DFT results

crystal & space group & system & method & remark & result \\
\hline
KNaAl2Ge2 & P4mm & at 8 GPa & optB86b-vdW & - & volume per atom 20.0 A^3/atom \\
cubic perovskite PbSnO3 & - & - & r2SCAN+rVV10 & - & average electron effective mass 0.27 m_e \\
trigonal Fe3Al2Si & P-3m1 & - & PET-OMat-S (machine-learned potential) & - & E_f -0.42 eV/atom \\
tetragonal Sc3CoMn2 & P4/mmm & - & DFT (LDA) & doubtful: it includes the strain energy of another functional's geometry & E_f 0.01 eV/atom \\
trigonal LaZrNi2Ge2 & P-3m1 & - & DFT (r2SCAN) & - & lattice parameter a 4.188 angstrom; lattice parameter c 7.255 angstrom; density 7.425 g/cm³; nearest-neighbor distance averaged over all atoms 2.610 angstrom \\
rhombohedral Zr2TiS3Se3 & R3 & - & PET-MAD-S 1.6+D3(BJ) (machine-learned potential) & without LO-TO splitting & highest Γ-point phonon frequency 323 cm⁻¹ \\
tetragonal La4SnSe3 & I4/mmm & -0.75% uniaxial strain along [110] & DFT-PBEsol & - & density of states within about 0.2 eV of the Fermi energy 0.442 states/eV per atom; strain-induced change in total energy 0.341 meV/atom; uniaxial stress σ (positive in tension) -0.493 GPa \\
In3Sc2N5 & C2/m & +3% uniaxial strain along [001] & DFT (LDA) & - & hole effective mass (harmonic mean over directions) 0.454 m_e \\
CsInTe2 & Ama2 & - & DFT-PBEsol & - & E_f -0.65 eV/atom \\
Ba2TiGeO6 & P4/mmm & - & MS1 & - & E_f -2.77 eV/atom \\
B2 TiAu & Pm-3m & - & PBEsol+DMFT & - & largest long-lived d-shell local moment in the paramagnetic state 0.619 μ_B; maximum equal-time d-shell moment 1.750 μ_B; quasiparticle mass enhancement 1.534 \\
LaSiO & R-3m & - & DFT-PBEsol & - & E_f -2.19 eV/atom \\